{"compound": "CsKNaUCl₆", "space_group": "F-43m", "method": "DFT (r2SCAN)", "net magnetic moment [μB/atom]": 0.30}
{"compound": "TlNi₃O₆", "space_group": "C2/m", "system": "(010) surface plane, 16.9-Å-thick slab", "method": "BEEF-vdW", "net magnetic moment [μB/atom]": 0.10}